Task: estimate the MACE-MPA-0 (machine-learned potential) result for the (11-20) surface of In3P2As (space group P3m1) (10.5 Å thick).
Answer: surface energy σ 0.52 J/m2

Task: estimate the GGA-PBE result for the neutral v_{Si} defect (site 1 of 2) in HfTiSi2O8 (space group I-4m2) (36 atoms per supercell, pure elements as reference).
Answer: defect formation enthalpy ΔH_f 13.50 eV

Q: What does GGA-PBE give for the (11-20) surface of iron palladium (FePd) (space group R-3m) (5.4 Å thick)?
A: The work function φ is 4.43 eV.

Task: estimate the PBE+D3(BJ) result for TaWS3Se (space group C2/m).
Answer: volume per atom 18.8 Å³ per atom

Task: estimate the HSE06 hybrid DFT result for a 2D slab of InAlS3 (space group Cm) (3 layers thick).
Answer: calculated band gap 1.88 eV

Task: estimate the AM05 result for a neutral In vacancy (site 4 of 4) in In4PAs3 (space group R3m) (32-atom cell).
Answer: calculated energy gap between occupied and unoccupied states 0.000 eV

Q: What does GGA-PBEsol give for the (100) surface of CdZn4Se5 (space group I-4m2) (4.0 Å film)?
A: The mean distance to the closest neighbouring atom is 2.386 Å, the extent of the slab's atomic coordinates along the surface normal is 2.588 Å and the minimum interatomic distance is 2.360 Å.

Task: estimate the WC result for TlGaPAs (space group Pmm2).
Answer: calculated energy gap between occupied and unoccupied states 0.000 eV

Q: What does optB88-vdW give for a vanadium dopant on a Mo site in cubic molybdenum trioxide (1 out of 8) (remark: doubtful)?
A: The DOS within ~0.4 eV of E_F is 0.265 states/eV per atom.

Task: estimate the HSE06 hybrid DFT result for the (110) surface of rocksalt strontium sulfide (space group Fm-3m) (12.8 Å thick).
Answer: electron affinity χ 1.69 eV

Task: estimate the PBE+D3(BJ) result for a 2D slab of InSbSeTe2 (space group R3m) (number of layers: 1) (remark: doubtful).
Answer: electron affinity χ 4.90 eV

Task: estimate the HSE06@PBE result for ordered Ge0.5Si0.5O2 (space group I4_1md).
Answer: calculated band gap 4.85 eV

Q: What does vdW-DF-cx give for ordered MoSe0.5Te1.5 (space group Pmn2_1)?
A: The hole effective mass (harmonic mean over directions) is 1.475 mₑ.

Task: estimate the DFT-LDA result for the (11-20) surface of ordered LiCl0.6Br0.4 (space group R-3m) (5.4 Å thick).
Answer: electron affinity χ 2.13 eV

Q: What does MACE-MPA-0 (machine-learned potential) give for the (010) surface of bismuth selenoiodide (BiSeI) (space group Pnma) (8.4 Å thick)?
A: The surface energy σ is 0.19 J/m2.

Task: estimate the MACE-MPA-0 (machine-learned potential) result for the (010) surface of Ni3Sn3Bi (space group Cm) (8.2 Å thick).
Answer: surface energy σ 0.86 J/m2